Computed values

| Crystal | Case | Theory | Remark | Shortest Al-Al distance within the cluster [Å] | Shortest distance to a surface O atom [Å] | Net Bader charge on the cluster [e] | Net Hirshfeld spin moment on the cluster [μB] | Adhesion energy against the free cluster frozen in this shape (positive if bound) [eV] |
|---|---|---|---|---|---|---|---|---|
| Al_2 cluster on α-cristobalite SiO2(101) (2.4 OSiMe3/nm², 2.4 OH/nm²) | most favorable stacked or standing-up configuration | r²SCAN+rVV10 | may include a change of the surface itself; an atom lies within the surface | 2.73 | 2.10 | 0.31 | 1.5 | 0.66 |